Calculated properties

Ni3 Pt1 in R-3m, no. 166 / r²SCAN / atomic volume 12 Å^3/atom